Computed values

LDA on r2SCAN+rVV10 geometries predicts that a free-standing (001) slab of polar orthorhombic (Pca21) ZrO2 with 12 cation layers (spontaneous polarization along c, positive termination gains 1 F⁻ and negative termination has 1 O swapped for F, both per 27 Å²) (remark: not checked against measurements) has a γ_surf (mean of both faces, relative to the crystal and free HF and H2O at 0 K) of 1.11 J m-2, an excess energy over the bulk monoclinic (P21/c) polymorph and free HF and H2O molecules at 0 K of 194.6 meV per cation, a ΔE_bulk of the parent phase relative to the m-phase (P21/c) of 40.1 meV per cation and a vacuum level (VL) offset of the +P face with respect to the −P face of -0.68 eV.

one-shot HSE06 on r2SCAN+rVV10 orbitals and geometries gives an M-phase (P21/c) Hf0.5Zr0.5O2 (001) film with 3 layers of metal ions and vacuum on both sides (interleaved Hf and Zr atomic planes, adsorbate-free) (remark: not checked against measurements; it may have no barrier to the lower form; only metastable) a γ_surf (mean of both faces) of 1.74 J m-2 and a ΔE vs. bulk monoclinic (P21/c) of 962.1 meV per cation.

PBEsol on r2SCAN+rVV10 geometries gives an M-phase (P21/c) HfO2 (100) film with 6 layers of metal ions and vacuum on both sides (H2O adsorbed on both faces, 4 per 27 Å² on each) (remark: the same calculation in r2SCAN+rVV10 missed its lab check) a γ_surf (mean of both faces, relative to the crystal and free H2O at 0 K) of -1.01 J m-2 and a mean H2O uptake energy per molecule, relative to the adsorbate-free film (negative if downhill) of -1.200 eV.